First-principles data

* Sr-In compound SrIn (space group Cmcm): r2SCAN surface energy of the lowest termination of the easiest face 0.41 J/m², work function of the lowest termination of the easiest face 2.50 eV
* PtGe2 (space group Pnnm): r2SCAN surface energy of the lowest termination of the easiest face 0.82 J/m², work function of the lowest termination of the easiest face 4.56 eV